With LAK on r2SCAN geometries, we obtain for the nearest metal to an H on metal at interstitial H (charge -1) in amorphous In-Zn oxide (In:Zn = 1:2) (remark: such values missed their lab check; a learned potential made the glass; some sites may ionize in a larger cell; some sites aren't minima in HSE06; some sites include a lasting rearrangement of the glass; most sites probably have a lower form) a ⁶⁷Zn nuclear quadrupole coupling constant C_Q (mean absolute value, 24 sites with Zn in that position) of 19.2 MHz, a minimum absolute nuclear quadrupole coupling constant C_Q of zinc-67 among 24 sites where that atom is zinc of 8.5 MHz, a highest absolute value of C_Q(⁶⁷Zn) across 24 Zn-occupied sites of 33.2 MHz, a ⁶⁷Zn C_Q magnitude std. dev. (1σ, 24 Zn sites) of 6.9 MHz, a size of the quadrupole coupling C_Q of ⁶⁷Zn, mean over the 15 sites where it's bonded to 3 O and 1 H of 20.9 MHz and a size of the quadrupole coupling C_Q of ⁶⁷Zn, mean over the 9 sites where it's bonded to 4 O and 1 H of 16.4 MHz. With HSE06 on r2SCAN geometries, we obtain for a metal with a share of the trapped electrons at an O vacancy (charge 0) in non-crystalline In-Zn oxide of metal composition In:Zn = 1:5 (remark: such values missed their lab check; a learned potential made the glass; some sites may ionize in a larger cell; some sites include a lasting rearrangement of the glass) a ⁶⁷Zn nuclear quadrupole coupling constant C_Q (mean absolute value, 29 sites with Zn in that position) of 21.8 MHz, a minimum absolute nuclear quadrupole coupling constant C_Q of zinc-67 among 29 sites where that atom is zinc of 9.6 MHz, a highest absolute value of C_Q(⁶⁷Zn) across 29 Zn-occupied sites of 55.3 MHz, a ⁶⁷Zn C_Q magnitude std. dev. (1σ, 29 Zn sites) of 12.2 MHz, a magnitude of the ⁶⁷Zn quadrupole coupling constant C_Q (e²qQ/h), mean of 4 sites bonded to 2 O of 43.2 MHz and a magnitude of the ⁶⁷Zn quadrupole coupling constant C_Q (e²qQ/h), mean of 25 sites bonded to 3 O of 18.4 MHz. Calculations on the nearest metal to an H on metal at interstitial H (charge -1) in non-crystalline In-Zn oxide of metal composition In:Zn = 2:1 with HSE06 on r2SCAN geometries (remark: such values missed their lab check; a learned potential made the glass; some sites may ionize in a larger cell; some sites include a lasting rearrangement of the glass; most sites probably have a lower form) yield a ⁶⁷Zn nuclear quadrupole coupling constant C_Q (mean absolute value, 16 sites with Zn in that position) of 19.7 MHz, a minimum absolute nuclear quadrupole coupling constant C_Q of zinc-67 among 16 sites where that atom is zinc of 9.8 MHz, a highest absolute value of C_Q(⁶⁷Zn) across 16 Zn-occupied sites of 27.5 MHz, a ⁶⁷Zn C_Q magnitude std. dev. (1σ, 16 Zn sites) of 4.4 MHz, a size of the quadrupole coupling C_Q of ⁶⁷Zn, mean over the 11 sites where it's bonded to 3 O and 1 H of 20.1 MHz and a size of the quadrupole coupling C_Q of ⁶⁷Zn, mean over the 4 sites where it's bonded to 4 O and 1 H of 18.0 MHz. Calculations on the nearest metal to an H on metal at an O vacancy holding two H (charge 0) in amorphous phase of In-Ga-Zn-O with 1:1:2 cation stoichiometry with HSE06 on r2SCAN geometries (remark: such values missed their lab check; a learned potential made the glass; some sites include a lasting rearrangement of the glass) yield a ⁶⁷Zn nuclear quadrupole coupling constant C_Q (mean absolute value, 7 sites with Zn in that position) of 20.0 MHz, a minimum absolute nuclear quadrupole coupling constant C_Q of zinc-67 among 7 sites where that atom is zinc of 13.2 MHz, a highest absolute value of C_Q(⁶⁷Zn) across 7 Zn-occupied sites of 34.0 MHz and a ⁶⁷Zn C_Q magnitude std. dev. (1σ, 7 Zn sites) of 7.4 MHz.